r2SCAN+rVV10 predicts that a surface Cu atom (bonded to O, and to O of the adsorbate; 0.6 Å below the adsorbate-free surface's top heavy atom) beside intact adsorbed acetic acid on bare (111) face of Cu2O (adsorbed at a surface density of 0.81 × 10¹⁴ per cm²) (remark: another termination may be more stable; the surface is metastable, as it has a lower form; includes a rearrangement of the slab) has a bond length Cu-O of 1.84 Å and a bond length Cu-O (to the adsorbate) of 1.85 Å.